Calculated properties

r²SCAN+DMFT at 600 K with a fixed double counting run on orthorhombic HfFeAl in Imma, double counting: fixed, kelvin: 600, wavelength: 633 finished: paramagnet's gap in DMFT's optics = 0.0 eV, reflectance at 633 nm by DMFT = 60 %, absorption coefficient at 633 nm by DMFT = 74.2 per μm, weight of the conductivity under 0.5 eV by DMFT, as a share of the bands' = 88 %, solar absorptance of a metal's flat surface by DMFT = 39 %, daylight transmittance of a metal's 10 nm film by DMFT = 24 %